Simulation summary

At the r²SCAN level, HoSeO3F in P2_1/c, monoclinic shows an elastic tensor component C11 of 226 GPa, an elastic tensor component C12 of 36.0 GPa, an elastic tensor component C13 of 32.7 GPa, an elastic tensor component C22 of 129 GPa, an elastic tensor component C23 of 34.6 GPa and an elastic tensor component C33 of 141 GPa.